{"compound": "RbLaIn₂Br₆", "space_group": "#146", "method": "r²SCAN+SOC", "remark": "doubtful: it includes the strain energy of another functional's geometry", "enthalpy of formation [eV atom⁻¹]": -1.70}
{"compound": "Zn₂HgSe₂Te", "space_group": "#8", "system": "[100], [010] shear strain component = +2.25%", "method": "LDA", "strain energy E_s [meV per atom]": 0.845, "τ [GPa]": 0.501}
{"compound": "ordered SrNiRuSi₁.₅Ge₀.₅", "space_group": "#5", "system": "(001)-plane biaxial strain: +0.75%", "method": "HSE06", "average volume per atom [Å3/atom]": 17.8}
{"compound": "NiCu₃In₂", "space_group": "#164", "method": "mBEEF", "mean density of states in a window of roughly ±0.2 eV centred on E_F [states/eV per atom]": 0.300}